DFT results

Formula & Symmetry & Case & Theory & Result \\
\hline
Ca$_2$GeS$_4$ & No. 70 & - & LMBJ & m$_h$* (harmonic average over directions) 1.084 m0 \\
Mg$_2$Y$_3$Au$_3$Zn intermetallic & No. 38 & (0 1 0) slab, 13.0 Å thick film & HSE & work function 3.4 eV \\